{"formula": "beta-Fe₂PO₅", "case": "-1% biaxial strain parallel to (001)", "xc": "DFT-PBEsol", "total magnetic moment per atom [Bohr magnetons per atom]": 0.0}
{"formula": "rock-salt LaS", "sg": "Fm-3m", "xc": "DFT-PBEsol", "remark": "without LO-TO splitting", "highest optical phonon frequency at Γ [cm-1]": 268}
{"formula": "HfZrN2", "sg": "P4/mmm", "xc": "SevenNet-l3i5 (machine-learned potential)", "volume [A^3/atom]": 12}
{"formula": "barium hafnium fluoride Ba₃HfF₁₀", "sg": "Pmmm, No. 47", "case": "keeping the Pb₃HfF₁₀ lattice", "xc": "GLLB-SC", "computed band gap [eV]": 8.7}
{"formula": "VO₂(B)", "sg": "C2/m, No. 12", "xc": "DFT-PBEsol", "electronic density of states near the Fermi level (within about 0.4 eV) [states/eV per atom]": 0.432, "near-E_F spin polarization [%]": 85.53, "largest on-site spin moment [Bohr magnetons]": 1.110}
{"formula": "Ti-Pt-Cu-Al compound Ti₃Pt₂CuAl₆", "sg": "Imm2, No. 44", "case": "under biaxial strain of +3% in the (010) plane, other dimensions fixed", "xc": "EAM (force field)", "strain energy [meV per atom]": 17.40, "⟨σ_∥⟩ (tension positive) [GPa]": 4.921}
{"formula": "AlSi2NbO8", "sg": "I-4m2", "xc": "DFT-PBEsol", "mass density [g cm⁻³]": 4.330, "mean nearest-neighbour (NN) spacing [Å]": 1.685, "length of lattice vector a [Å]": 6.249, "lattice constant c [Å]": 5.973, "avg. NN distance at the Al site (8 neighbors) [Å]": 2.104}
{"formula": "alpha-Ti₃AlC₂", "case": "under biaxial strain of +1% in the (0001) plane, other dimensions fixed", "xc": "DFT-PBEsol", "electronic density of states near the Fermi level (within about 0.4 eV) [states/eV per atom]": 0.323, "strain energy [meV per atom]": 3.363, "⟨σ_∥⟩ (tension positive) [GPa]": 4.322}
{"formula": "HfSnSe₃Te", "sg": "Cm, No. 8", "case": "+2% biaxial strain parallel to (100)", "xc": "PBE+D3(BJ)", "remark": "doubtful", "strain energy [meV per atom]": 5.807}
{"formula": "Li-Ga compound LiGa", "sg": "Fd-3m, No. 227", "case": "keeping the LiAl lattice", "xc": "DFT (r2SCAN)", "electronic density of states near the Fermi level (within about 0.2 eV) [states/eV per atom]": 0.145}
{"formula": "TaTiNb2Cu4", "sg": "P4mm", "case": "at 16 GPa", "xc": "LDA (VWN)", "computed band gap [eV]": 0.0}
{"formula": "GeSb₂Se₄", "sg": "I-4m2, No. 119", "xc": "DFT (r2SCAN)", "volume [A^3/atom]": 26}